Relaxed structures from a DFT study of the reaction O-Zr(NMe2)3* + H2O → O-Zr(NMe2)2(OH)* + HNMe2 (co-reactant's ligand exchange; following O-H* + Zr(NMe2)4 → O-Zr(NMe2)3* + HNMe2; the grafted Zr is bonded to two O and one OH of the surface) on hydroxylated monoclinic HfO2(001), with 7.6 bridging OH per nm²

They can include metastable forms, forms that only their symmetry keeps from distorting, and reference structures, such as a clean host or a free molecule. Many lattices were held, and may come from another functional. Learned potentials proposed many of the starting structures, and made any amorphous part.

A slab (6 C, 35 H, 32 Hf, 3 N, 73 O and 1 Zr atoms), relaxed in r2SCAN+rVV10 with the first 36 atoms held:
150
Lattice="10.179 0 0 0 10.3684 0 0 0 30" pbc="T T F"
H 3.292 1.962 6
H 8.381 1.962 6.001
H 3.289 7.146 6
H 8.379 7.145 6
O 3.831 1.323 6.473
O 8.92 1.323 6.473
O 3.829 6.508 6.472
O 8.919 6.507 6.472
H 0.565 0.193 6.641
H 5.654 0.192 6.641
H 0.564 5.377 6.64
H 5.653 5.374 6.643
O 4.339 3.886 6.775
O 9.429 3.885 6.775
O 4.34 9.069 6.774
O 9.429 9.069 6.774
O 1.188 0.791 7.1
O 6.277 0.791 7.099
O 1.187 5.975 7.099
O 6.276 5.973 7.1
Hf 2.993 4.966 7.691
Hf 8.083 4.966 7.691
Hf 2.994 10.15 7.691
Hf 8.083 10.15 7.691
Hf 5.069 2.405 7.925
Hf 10.159 2.406 7.925
Hf 5.069 7.59 7.924
Hf 10.158 7.59 7.924
O 1.733 3.438 8.218
O 6.823 3.437 8.218
O 1.733 8.621 8.218
O 6.823 8.621 8.218
O 3.591 1.225 9.029
O 8.681 1.225 9.029
O 3.591 6.409 9.028
O 8.681 6.409 9.028
O 4.037 3.889 9.308
O 9.119 3.887 9.316
O 4.033 9.07 9.301
O 9.124 9.071 9.303
O 0.815 1.643 9.825
O 5.899 1.655 9.829
O 0.811 6.825 9.828
O 5.9 6.835 9.842
Hf 2.465 2.772 10.192
Hf 7.544 2.782 10.206
Hf 2.462 7.952 10.189
Hf 7.559 7.956 10.197
Hf 4.697 0.216 10.64
Hf 9.784 0.22 10.648
Hf 4.713 5.395 10.662
Hf 9.781 5.403 10.656
O 1.295 4.262 10.935
O 1.288 9.438 10.937
O 6.396 9.454 10.921
O 6.402 4.274 10.958
O 3.127 1.325 11.583
O 8.213 1.335 11.597
O 3.134 6.514 11.594
O 8.216 6.508 11.607
O 3.611 9.03 11.85
O 3.62 3.835 11.86
O 8.711 3.852 11.897
O 8.712 9.011 11.859
O 0.347 0.904 12.518
O 5.45 0.891 12.505
O 0.366 6.088 12.524
O 5.438 6.062 12.564
Hf 2.049 4.941 12.794
Hf 2.037 10.132 12.8
Hf 7.151 10.136 12.793
Hf 7.17 4.959 12.873
Hf 4.294 2.382 13.243
Hf 4.277 7.6 13.237
Hf 9.353 2.406 13.28
Hf 9.353 7.559 13.274
O 0.866 3.494 13.6
O 5.986 3.47 13.596
O 0.847 8.679 13.637
O 5.948 8.688 13.581
O 2.721 1.263 14.133
O 7.783 1.279 14.172
O 2.692 6.468 14.158
O 7.803 6.486 14.189
O 3.18 3.934 14.415
O 3.156 9.128 14.406
O 8.258 9.13 14.395
O 8.291 3.961 14.528
O 4.996 1.742 15.208
O 10.115 1.686 15.195
O 4.934 7.016 15.241
O 10.095 6.916 15.3
Hf 1.642 2.755 15.495
Hf 6.738 2.781 15.534
Hf 1.674 7.932 15.498
Hf 6.76 7.927 15.49
Hf 8.842 0.192 15.745
Hf 3.789 5.405 15.69
Hf 3.74 0.219 15.757
Hf 8.929 5.385 16.049
O 5.62 4.532 16.145
O 0.492 9.576 16.299
O 5.552 9.582 16.302
O 0.518 4.205 16.382
H 6.261 5.247 16.47
O 2.399 1.303 16.688
O 7.524 1.269 16.722
O 2.367 6.374 16.732
O 7.319 6.418 16.69
H 1.115 10.213 16.715
H 6.197 10.184 16.725
O 2.905 8.983 16.947
O 7.989 9 16.914
O 3.078 3.867 17.02
O 7.902 3.79 17.073
H 8.434 3.066 17.421
H 3.658 3.185 17.399
H 3.475 8.384 17.439
H 8.501 8.386 17.446
H 0.156 7.872 17.946
H 6.281 1.802 17.967
O 5.522 2.419 18.042
H 9.887 2.332 18.125
Zr 1.488 4.913 18.199
H 5.938 3.258 18.285
N 9.667 5.871 18.313
H 4.348 6.584 18.377
C 9.834 7.273 18.712
H 0.849 1.147 18.759
H 8.855 7.725 18.947
C 0.325 2.087 18.997
H 7.762 5.634 19.218
N 1.264 3.153 19.285
H 8.783 4.186 19.284
C 8.794 5.273 19.34
C 3.967 6.644 19.405
N 2.738 5.906 19.55
H 0.247 7.374 19.635
H 3.848 7.714 19.655
H 2.824 1.809 19.763
H 9.828 1.889 19.845
H 4.764 6.254 20.061
C 2.277 2.658 20.204
H 9.14 5.55 20.347
H 3.002 3.439 20.44
C 2.279 5.944 20.927
H 1.828 2.307 21.147
H 1.366 5.346 21.051
H 2.051 6.972 21.257
H 3.03 5.538 21.626

A slab (6 C, 35 H, 32 Hf, 3 N, 73 O and 1 Zr atoms), relaxed in r2SCAN+rVV10 with the first 36 atoms held:
150
Lattice="10.179 0 0 0 10.3684 0 0 0 30" pbc="T T F"
H 3.292 1.962 6
H 8.381 1.962 6.001
H 3.289 7.146 6
H 8.379 7.145 6
O 3.831 1.323 6.473
O 8.92 1.323 6.473
O 3.829 6.508 6.472
O 8.919 6.507 6.472
H 0.565 0.193 6.641
H 5.654 0.192 6.641
H 0.564 5.377 6.64
H 5.653 5.374 6.643
O 4.339 3.886 6.775
O 9.429 3.885 6.775
O 4.34 9.069 6.774
O 9.429 9.069 6.774
O 1.188 0.791 7.1
O 6.277 0.791 7.099
O 1.187 5.975 7.099
O 6.276 5.973 7.1
Hf 2.993 4.966 7.691
Hf 8.083 4.966 7.691
Hf 2.994 10.15 7.691
Hf 8.083 10.15 7.691
Hf 5.069 2.405 7.925
Hf 10.159 2.406 7.925
Hf 5.069 7.59 7.924
Hf 10.158 7.59 7.924
O 1.733 3.438 8.218
O 6.823 3.437 8.218
O 1.733 8.621 8.218
O 6.823 8.621 8.218
O 3.591 1.225 9.029
O 8.681 1.225 9.029
O 3.591 6.409 9.028
O 8.681 6.409 9.028
O 4.037 3.889 9.309
O 9.12 3.887 9.315
O 4.032 9.071 9.303
O 9.124 9.07 9.304
O 0.816 1.641 9.824
O 5.898 1.654 9.833
O 0.812 6.824 9.828
O 5.899 6.836 9.841
Hf 2.465 2.771 10.193
Hf 7.545 2.781 10.205
Hf 2.462 7.951 10.19
Hf 7.557 7.956 10.197
Hf 4.695 0.217 10.644
Hf 9.784 0.219 10.647
Hf 4.712 5.395 10.661
Hf 9.781 5.402 10.655
O 1.295 4.261 10.936
O 1.288 9.435 10.939
O 6.392 9.452 10.925
O 6.404 4.277 10.954
O 3.126 1.325 11.585
O 8.215 1.332 11.593
O 3.133 6.512 11.595
O 8.216 6.509 11.605
O 3.62 3.834 11.861
O 8.712 3.851 11.895
O 3.612 9.027 11.853
O 8.71 9.01 11.861
O 0.353 0.905 12.513
O 5.446 0.892 12.518
O 0.362 6.088 12.526
O 5.439 6.066 12.56
Hf 2.047 4.942 12.795
Hf 2.04 10.13 12.801
Hf 7.147 10.132 12.794
Hf 7.172 4.966 12.866
Hf 4.274 7.596 13.241
Hf 4.293 2.391 13.251
Hf 9.363 2.403 13.272
Hf 9.349 7.56 13.278
O 0.869 3.493 13.602
O 5.984 3.48 13.592
O 0.843 8.682 13.639
O 5.941 8.688 13.59
O 2.728 1.263 14.136
O 7.785 1.284 14.155
O 2.685 6.469 14.16
O 7.794 6.491 14.185
O 3.175 3.937 14.412
O 3.154 9.127 14.41
O 8.252 9.134 14.399
O 8.299 3.971 14.521
O 10.109 1.685 15.19
O 4.937 6.994 15.246
O 4.987 1.77 15.253
O 10.082 6.916 15.305
Hf 1.645 2.744 15.498
Hf 6.771 2.77 15.504
Hf 1.66 7.94 15.502
Hf 6.757 7.924 15.497
Hf 3.765 5.404 15.697
Hf 3.741 0.217 15.762
Hf 8.826 0.2 15.753
Hf 8.922 5.38 16.057
O 5.575 4.471 16.209
O 0.482 9.58 16.31
O 5.552 9.581 16.307
O 0.511 4.201 16.389
H 6.223 5.181 16.511
O 2.37 1.27 16.684
O 7.493 1.282 16.695
O 2.345 6.382 16.731
O 7.31 6.409 16.688
H 1.111 10.232 16.698
H 6.177 10.191 16.753
O 7.987 8.997 16.923
O 3.018 3.852 16.995
O 2.909 8.978 16.952
O 7.867 3.786 17.071
H 3.515 8.363 17.377
H 8.525 8.383 17.428
H 8.304 3.047 17.507
H 3.659 3.318 17.522
H 0.194 7.853 17.944
H 9.911 2.359 18.012
Zr 1.472 4.886 18.198
N 9.662 5.866 18.315
H 4.514 6.361 18.295
H 5.638 3.633 18.373
C 9.868 7.264 18.713
H 0.751 1.154 18.798
O 4.906 3.17 18.811
C 0.236 2.115 18.953
H 8.905 7.742 18.96
H 7.752 5.685 19.219
N 1.175 3.159 19.321
H 4.451 3.856 19.324
H 8.725 4.205 19.276
C 8.771 5.289 19.339
C 4.093 6.532 19.295
H 3.94 7.621 19.411
N 2.876 5.784 19.494
H 0.29 7.353 19.633
H 9.644 1.961 19.727
H 4.882 6.254 20.015
H 2.609 1.789 20.057
H 9.125 5.548 20.348
C 2.025 2.661 20.39
H 2.725 3.426 20.728
C 2.367 5.985 20.84
H 1.415 5.453 20.983
H 2.187 7.051 21.055
H 1.427 2.344 21.259
H 3.059 5.61 21.613

A slab (6 C, 35 H, 32 Hf, 3 N, 73 O and 1 Zr atoms), relaxed in r2SCAN+rVV10 with the first 36 atoms held:
150
Lattice="10.179 0 0 0 10.3684 0 0 0 30" pbc="T T F"
H 3.292 1.962 6
H 8.381 1.962 6.001
H 3.289 7.146 6
H 8.379 7.145 6
O 3.831 1.323 6.473
O 8.92 1.324 6.473
O 3.829 6.508 6.472
O 8.919 6.507 6.472
H 0.565 0.193 6.641
H 5.654 0.192 6.641
H 0.564 5.377 6.64
H 5.653 5.374 6.643
O 4.339 3.886 6.775
O 9.429 3.885 6.775
O 4.34 9.07 6.774
O 9.429 9.07 6.774
O 1.188 0.791 7.1
O 6.277 0.791 7.099
O 1.187 5.975 7.099
O 6.276 5.973 7.1
Hf 2.993 4.966 7.691
Hf 8.083 4.966 7.691
Hf 2.994 10.15 7.691
Hf 8.083 10.15 7.691
Hf 5.069 2.406 7.925
Hf 10.158 2.406 7.924
Hf 5.069 7.59 7.924
Hf 10.158 7.59 7.924
O 1.733 3.438 8.218
O 6.823 3.437 8.218
O 1.733 8.621 8.218
O 6.823 8.621 8.218
O 3.591 1.225 9.029
O 8.681 1.225 9.029
O 3.592 6.409 9.028
O 8.681 6.409 9.028
O 4.034 3.889 9.313
O 9.126 3.889 9.312
O 4.032 9.071 9.298
O 9.125 9.069 9.299
O 0.816 1.641 9.822
O 5.894 1.663 9.836
O 0.814 6.821 9.829
O 5.894 6.844 9.846
Hf 2.46 2.774 10.196
Hf 7.548 2.783 10.2
Hf 2.464 7.951 10.188
Hf 7.56 7.953 10.194
Hf 4.693 0.217 10.641
Hf 9.782 0.217 10.641
Hf 4.712 5.394 10.662
Hf 9.791 5.399 10.661
O 6.414 4.292 10.931
O 1.283 9.429 10.937
O 6.398 9.462 10.905
O 1.3 4.26 10.954
O 3.122 1.33 11.585
O 8.215 1.331 11.586
O 3.127 6.512 11.609
O 8.219 6.504 11.612
O 3.608 9.026 11.838
O 3.621 3.841 11.876
O 8.718 3.846 11.881
O 8.709 9.005 11.851
O 0.356 0.906 12.501
O 5.428 0.872 12.52
O 0.369 6.086 12.539
O 5.436 6.05 12.559
Hf 2.064 4.949 12.827
Hf 2.038 10.128 12.793
Hf 7.143 10.129 12.778
Hf 7.168 4.951 12.854
Hf 4.267 7.587 13.234
Hf 4.285 2.393 13.252
Hf 9.369 2.401 13.257
Hf 9.341 7.552 13.276
O 6.019 3.414 13.52
O 0.879 3.493 13.609
O 0.822 8.69 13.649
O 5.947 8.672 13.558
O 2.711 1.264 14.133
O 7.809 1.265 14.139
O 2.682 6.474 14.206
O 7.788 6.471 14.203
O 3.143 9.123 14.381
O 8.245 9.125 14.384
O 3.191 3.959 14.467
O 8.306 3.959 14.491
O 4.999 1.745 15.227
O 10.128 1.665 15.179
O 4.935 7.014 15.2
O 10.049 6.924 15.309
Hf 6.786 2.733 15.456
Hf 1.627 2.772 15.498
Hf 1.637 7.927 15.497
Hf 6.752 7.925 15.471
Hf 3.738 0.212 15.724
Hf 8.845 0.181 15.738
Hf 3.792 5.462 15.801
O 5.594 4.404 16.04
Hf 8.875 5.376 16.041
O 0.498 9.571 16.35
O 5.557 9.587 16.269
O 0.435 4.176 16.394
H 6.219 5.073 16.432
O 2.431 1.316 16.692
O 7.511 1.254 16.678
O 7.239 6.395 16.709
H 1.125 10.219 16.736
H 6.193 10.21 16.685
O 2.216 6.356 16.769
O 2.959 8.95 16.908
O 7.987 8.98 16.889
O 7.853 3.763 17.023
O 3.013 3.888 17.056
H 3.637 8.351 17.249
H 8.328 3.022 17.414
H 3.483 3.117 17.398
H 8.49 8.388 17.452
O 4.656 6.291 17.814
H 5.628 6.251 17.918
H 10.173 7.863 18.039
Zr 1.398 4.9 18.198
N 9.574 5.833 18.295
H 9.674 2.315 18.554
H 4.173 6.036 18.628
H 0.778 1.106 18.687
C 9.63 7.223 18.743
H 2.442 7.913 18.84
H 8.609 7.613 18.902
H 2.945 1.677 19.149
C 0.364 2.017 19.149
N 1.357 3.07 19.206
H 8.831 4.049 19.216
C 8.792 5.13 19.326
H 7.733 5.425 19.271
C 2.591 2.532 19.749
H 10.133 7.314 19.715
H 3.382 3.291 19.772
N 2.341 6.017 19.77
C 2.61 7.448 19.809
H 3.646 7.669 20.124
H 10.173 1.743 20.15
H 9.167 5.38 20.33
H 1.96 7.954 20.541
H 2.463 2.174 20.784
C 2.43 5.513 21.138
H 2.123 4.471 21.203
H 3.452 5.604 21.543
H 1.776 6.094 21.808

A slab (6 C, 33 H, 32 Hf, 3 N, 72 O and 1 Zr atoms), relaxed in r2SCAN+rVV10 with the first 36 atoms held:
147
Lattice="10.179 0 0 0 10.3684 0 0 0 30" pbc="T T F"
H 3.292 1.962 6
H 8.381 1.962 6.001
H 3.289 7.146 6
H 8.379 7.145 6
O 3.831 1.323 6.473
O 8.92 1.323 6.473
O 3.829 6.508 6.472
O 8.919 6.507 6.472
H 0.565 0.193 6.641
H 5.654 0.192 6.641
H 0.564 5.377 6.64
H 5.653 5.374 6.643
O 4.339 3.886 6.775
O 9.429 3.885 6.775
O 4.34 9.069 6.774
O 9.429 9.069 6.774
O 1.188 0.791 7.1
O 6.277 0.791 7.099
O 1.187 5.975 7.099
O 6.276 5.973 7.1
Hf 2.993 4.966 7.691
Hf 8.083 4.966 7.691
Hf 2.994 10.15 7.691
Hf 8.083 10.15 7.691
Hf 5.069 2.405 7.925
Hf 10.159 2.406 7.925
Hf 5.069 7.59 7.924
Hf 10.158 7.59 7.924
O 1.733 3.438 8.218
O 6.823 3.437 8.218
O 1.733 8.621 8.218
O 6.823 8.621 8.218
O 3.591 1.225 9.029
O 8.681 1.225 9.029
O 3.591 6.409 9.028
O 8.681 6.409 9.028
O 4.036 3.889 9.309
O 9.121 3.888 9.313
O 4.032 9.071 9.303
O 9.124 9.07 9.303
O 0.815 1.643 9.826
O 5.898 1.654 9.832
O 0.812 6.826 9.828
O 5.899 6.836 9.84
Hf 2.464 2.771 10.194
Hf 7.546 2.781 10.203
Hf 2.463 7.952 10.19
Hf 7.557 7.956 10.197
Hf 4.695 0.218 10.644
Hf 9.784 0.219 10.647
Hf 4.712 5.395 10.662
Hf 9.783 5.403 10.654
O 1.297 4.263 10.935
O 1.288 9.435 10.938
O 6.392 9.452 10.924
O 6.402 4.275 10.952
O 3.126 1.325 11.586
O 8.215 1.332 11.591
O 3.132 6.512 11.596
O 8.216 6.508 11.605
O 3.619 3.835 11.866
O 8.712 3.849 11.886
O 3.612 9.027 11.852
O 8.71 9.009 11.86
O 0.351 0.902 12.514
O 5.446 0.893 12.517
O 0.363 6.088 12.526
O 5.44 6.067 12.557
Hf 2.049 4.945 12.797
Hf 2.039 10.13 12.801
Hf 7.146 10.13 12.794
Hf 7.173 4.964 12.862
Hf 4.275 7.595 13.241
Hf 4.29 2.388 13.254
Hf 9.359 2.404 13.266
Hf 9.351 7.561 13.279
O 0.871 3.49 13.594
O 5.975 3.485 13.592
O 0.845 8.681 13.64
O 5.941 8.687 13.587
O 2.721 1.259 14.138
O 7.788 1.281 14.152
O 2.689 6.465 14.165
O 7.8 6.488 14.189
O 3.175 3.934 14.427
O 3.155 9.122 14.41
O 8.253 9.133 14.399
O 8.296 3.97 14.499
O 10.108 1.689 15.196
O 4.992 1.765 15.246
O 4.942 6.987 15.24
O 10.09 6.92 15.303
Hf 1.623 2.766 15.497
Hf 6.775 2.774 15.502
Hf 1.667 7.935 15.5
Hf 6.756 7.924 15.5
Hf 3.785 5.399 15.706
Hf 3.739 0.222 15.755
Hf 8.82 0.203 15.752
Hf 8.91 5.388 16.043
O 5.574 4.444 16.222
O 0.477 9.575 16.306
O 5.543 9.585 16.302
O 0.508 4.227 16.369
H 6.21 5.124 16.589
O 2.432 1.339 16.703
O 7.481 1.279 16.693
O 2.368 6.383 16.74
O 7.31 6.421 16.692
H 6.177 10.201 16.729
H 1.095 10.187 16.756
O 7.977 9.01 16.918
O 7.904 3.782 17.028
O 3.024 3.885 17.035
O 2.889 8.999 16.951
H 3.514 3.147 17.417
H 8.499 8.404 17.448
H 8.302 3.058 17.519
H 3.451 8.407 17.46
H 0.098 7.869 17.973
H 9.885 2.371 18.113
Zr 1.448 4.947 18.201
N 9.621 5.862 18.316
H 4.276 6.679 18.426
C 9.761 7.263 18.724
H 0.831 1.182 18.767
H 8.77 7.7 18.934
C 0.307 2.124 18.996
H 7.701 5.576 19.173
N 1.246 3.187 19.294
H 8.755 4.156 19.269
C 8.737 5.243 19.322
C 3.872 6.735 19.445
N 2.661 5.964 19.569
H 0.147 7.368 19.663
H 3.718 7.801 19.691
H 2.784 1.83 19.803
H 9.796 1.93 19.834
H 4.666 6.368 20.117
C 2.25 2.701 20.222
H 9.053 5.529 20.335
H 2.985 3.479 20.442
C 2.186 5.98 20.941
H 1.279 5.372 21.049
H 1.802 2.373 21.174
H 1.943 7.002 21.279
H 2.934 5.577 21.644

A slab (6 C, 33 H, 32 Hf, 3 N, 72 O and 1 Zr atoms), relaxed in r2SCAN+rVV10 with the first 36 atoms held:
147
Lattice="10.179 0 0 0 10.3684 0 0 0 30" pbc="T T F"
H 3.292 1.962 6
H 8.381 1.962 6.001
H 3.289 7.146 6
H 8.379 7.145 6
O 3.831 1.323 6.473
O 8.92 1.324 6.473
O 3.829 6.508 6.472
O 8.919 6.507 6.472
H 0.565 0.193 6.641
H 5.654 0.192 6.641
H 0.564 5.377 6.64
H 5.653 5.374 6.643
O 4.339 3.886 6.775
O 9.429 3.885 6.775
O 4.34 9.07 6.774
O 9.429 9.07 6.774
O 1.188 0.791 7.1
O 6.277 0.791 7.099
O 1.187 5.975 7.099
O 6.276 5.973 7.1
Hf 2.993 4.966 7.691
Hf 8.083 4.966 7.691
Hf 2.994 10.15 7.691
Hf 8.083 10.15 7.691
Hf 5.069 2.406 7.925
Hf 10.158 2.406 7.924
Hf 5.069 7.59 7.924
Hf 10.158 7.59 7.924
O 1.733 3.438 8.218
O 6.823 3.437 8.218
O 1.733 8.621 8.218
O 6.823 8.621 8.218
O 3.591 1.225 9.029
O 8.681 1.225 9.029
O 3.592 6.409 9.028
O 8.681 6.409 9.028
O 4.034 3.89 9.314
O 9.125 3.888 9.312
O 4.035 9.072 9.297
O 9.123 9.069 9.3
O 0.811 1.647 9.822
O 5.897 1.656 9.836
O 0.814 6.825 9.829
O 5.896 6.838 9.845
Hf 2.458 2.775 10.196
Hf 7.547 2.784 10.203
Hf 2.468 7.949 10.186
Hf 7.558 7.953 10.194
Hf 4.694 0.217 10.641
Hf 9.777 0.22 10.642
Hf 4.711 5.393 10.665
Hf 9.798 5.396 10.659
O 6.405 4.281 10.945
O 1.291 9.443 10.916
O 6.387 9.45 10.922
O 1.308 4.263 10.953
O 3.125 1.327 11.578
O 8.207 1.33 11.593
O 3.129 6.506 11.606
O 8.221 6.504 11.603
O 3.613 9.009 11.833
O 3.626 3.839 11.88
O 8.714 3.846 11.88
O 8.7 9.012 11.852
O 0.357 0.914 12.496
O 5.423 0.874 12.532
O 0.369 6.081 12.534
O 5.436 6.051 12.57
Hf 2.072 4.955 12.838
Hf 2.047 10.141 12.764
Hf 7.128 10.118 12.794
Hf 7.172 4.954 12.861
Hf 4.262 7.577 13.246
Hf 4.301 2.414 13.263
Hf 9.349 2.395 13.256
Hf 9.334 7.548 13.259
O 6.022 3.435 13.564
O 0.871 3.489 13.6
O 0.823 8.7 13.597
O 5.933 8.665 13.596
O 2.727 1.275 14.119
O 7.784 1.262 14.149
O 2.698 6.484 14.198
O 7.775 6.479 14.181
O 3.151 9.14 14.354
O 8.238 9.114 14.395
O 3.199 3.973 14.468
O 8.318 3.962 14.499
O 10.088 1.659 15.17
O 4.992 1.772 15.267
O 10.053 6.932 15.25
O 4.921 7.003 15.302
Hf 1.627 2.706 15.444
Hf 1.629 7.97 15.431
Hf 6.802 2.744 15.494
Hf 6.762 7.899 15.503
Hf 3.75 0.202 15.714
Hf 8.827 0.164 15.747
Hf 3.815 5.428 15.879
Hf 8.93 5.386 16.04
O 5.618 4.413 16.127
O 0.491 9.591 16.302
O 5.567 9.579 16.295
O 0.493 4.139 16.437
H 6.232 5.084 16.544
H 1.139 10.271 16.632
O 2.339 1.188 16.655
O 7.5 1.244 16.699
O 2.161 6.42 16.682
O 7.321 6.377 16.691
H 6.194 10.211 16.71
O 2.889 3.637 16.945
O 8.01 8.948 16.933
O 2.949 8.955 16.874
O 7.936 3.756 17.042
H 3.661 8.363 17.138
H 3.456 2.999 17.389
H 8.431 3.022 17.42
H 8.539 8.308 17.416
H 0.391 7.931 17.916
Zr 1.586 4.979 18.043
N 9.766 5.964 18.231
N 3.902 5.559 18.252
H 4.792 3.634 18.528
H 4.987 7.382 18.604
C 10.127 7.308 18.694
H 3.21 7.52 18.691
H 0.514 2.739 18.789
H 5.881 4.98 18.783
C 4.84 4.653 18.92
C 4.058 6.863 18.902
H 8.715 4.345 19.136
H 9.254 7.841 19.104
C 8.901 5.406 19.285
H 7.925 5.912 19.277
H 0.666 7.274 19.541
C 0.896 2.891 19.816
N 1.639 4.134 19.917
H 1.526 2.016 20.033
H 4.644 4.602 20
H 4.112 6.753 19.996
H 9.359 5.54 20.276
H 0.02 2.865 20.483
C 2.179 4.344 21.234
H 2.727 5.29 21.275
H 2.871 3.539 21.529
H 1.384 4.382 21.996

A slab (6 C, 33 H, 32 Hf, 3 N, 72 O and 1 Zr atoms), relaxed in r2SCAN+rVV10 with the first 36 atoms held:
147
Lattice="10.179 0 0 0 10.3684 0 0 0 30" pbc="T T F"
H 3.292 1.962 6
H 8.381 1.962 6.001
H 3.289 7.146 6
H 8.379 7.145 6
O 3.831 1.323 6.473
O 8.92 1.324 6.473
O 3.829 6.508 6.472
O 8.919 6.507 6.472
H 0.565 0.193 6.641
H 5.654 0.192 6.641
H 0.564 5.377 6.64
H 5.653 5.374 6.643
O 4.339 3.886 6.775
O 9.429 3.885 6.775
O 4.34 9.07 6.774
O 9.429 9.07 6.774
O 1.188 0.791 7.1
O 6.277 0.791 7.099
O 1.187 5.975 7.099
O 6.276 5.973 7.1
Hf 2.993 4.966 7.691
Hf 8.083 4.966 7.691
Hf 2.994 10.15 7.691
Hf 8.083 10.15 7.691
Hf 5.069 2.406 7.925
Hf 10.158 2.406 7.924
Hf 5.069 7.59 7.924
Hf 10.158 7.59 7.924
O 1.733 3.438 8.218
O 6.823 3.437 8.218
O 1.733 8.621 8.218
O 6.823 8.621 8.218
O 3.591 1.225 9.029
O 8.681 1.225 9.029
O 3.592 6.409 9.028
O 8.681 6.409 9.028
O 4.036 3.889 9.31
O 9.122 3.888 9.312
O 4.033 9.071 9.301
O 9.124 9.069 9.302
O 0.815 1.642 9.824
O 5.897 1.656 9.833
O 0.813 6.824 9.828
O 5.898 6.837 9.843
Hf 2.464 2.771 10.193
Hf 7.546 2.782 10.203
Hf 2.464 7.95 10.189
Hf 7.558 7.955 10.197
Hf 4.695 0.217 10.643
Hf 9.784 0.218 10.645
Hf 4.712 5.395 10.665
Hf 9.784 5.402 10.654
O 1.297 4.262 10.938
O 1.288 9.432 10.936
O 6.395 9.455 10.92
O 6.404 4.277 10.951
O 3.127 1.325 11.582
O 8.214 1.331 11.591
O 3.13 6.511 11.603
O 8.217 6.507 11.605
O 3.613 9.024 11.847
O 3.619 3.836 11.867
O 8.713 3.848 11.882
O 8.712 9.008 11.858
O 0.352 0.9 12.509
O 5.442 0.887 12.521
O 0.365 6.087 12.527
O 5.437 6.061 12.564
Hf 2.048 4.942 12.801
Hf 2.039 10.128 12.796
Hf 7.146 10.127 12.793
Hf 7.176 4.963 12.862
Hf 4.271 7.593 13.243
Hf 4.292 2.393 13.251
Hf 9.355 2.4 13.262
Hf 9.354 7.562 13.278
O 0.87 3.485 13.592
O 5.982 3.479 13.585
O 0.847 8.681 13.646
O 5.943 8.676 13.578
O 2.725 1.259 14.126
O 7.787 1.276 14.151
O 2.682 6.462 14.184
O 7.804 6.487 14.189
O 3.173 3.936 14.43
O 3.157 9.119 14.398
O 8.253 9.13 14.394
O 8.299 3.964 14.494
O 10.112 1.674 15.182
O 4.992 1.776 15.249
O 10.098 6.921 15.304
O 4.932 6.997 15.252
Hf 1.614 2.763 15.494
Hf 6.781 2.777 15.5
Hf 1.67 7.931 15.507
Hf 6.759 7.918 15.495
Hf 3.741 0.228 15.731
Hf 8.828 0.194 15.75
Hf 3.783 5.399 15.718
Hf 8.915 5.392 16.048
O 5.581 4.452 16.204
O 0.499 9.578 16.31
O 5.546 9.588 16.284
O 0.486 4.2 16.365
H 6.215 5.14 16.567
O 2.417 1.316 16.684
O 7.499 1.282 16.689
O 7.3 6.414 16.69
H 1.118 10.223 16.715
H 6.179 10.2 16.717
O 2.375 6.371 16.794
O 2.933 8.993 16.936
O 7.98 9.002 16.904
O 7.901 3.785 17.033
O 3.043 3.876 17.035
H 3.622 8.408 17.27
H 8.355 3.045 17.448
H 3.548 3.129 17.377
H 8.444 8.415 17.506
H 0.049 7.913 17.948
Zr 1.448 4.88 18.221
N 9.652 5.881 18.252
H 9.649 2.266 18.48
H 0.756 1.061 18.649
C 9.742 7.274 18.69
H 2.808 7.663 18.883
H 8.735 7.665 18.922
C 0.329 1.976 19.093
H 2.929 1.666 19.181
N 1.314 3.03 19.164
H 8.927 4.114 19.223
H 7.817 5.484 19.244
C 8.876 5.198 19.307
H 0.136 7.364 19.623
C 2.535 2.516 19.762
H 3.306 3.293 19.816
N 2.284 5.88 19.864
C 2.907 7.19 19.858
H 10.12 1.707 20.089
H 3.977 7.136 20.121
H 9.258 5.475 20.301
H 2.437 7.863 20.595
H 2.366 2.161 20.791
C 2.225 5.394 21.233
H 1.706 4.437 21.29
H 3.231 5.272 21.668
H 1.688 6.109 21.879
